DFT results

Compound & Space group & Case & Functional & Strain-induced change in total energy [meV/atom] & Average of the two in-plane principal stresses (tension taken as positive) [GPa] \\
\hline
SrNiO3 (strontium nickelate) & P63mc & -0.75% equibiaxial strain in (11-20) & PET-OMat-S (machine-learned potential) & 0.779 & -1.366 \\